Simulation summary

LiMg3ScO5 in R3m
functional: r2SCAN meta-GGA
mass density: 3.41 g cm⁻³
energy above the convex hull of competing phases: 99 meV per atom
E_coh per atom: 5.48 eV/atom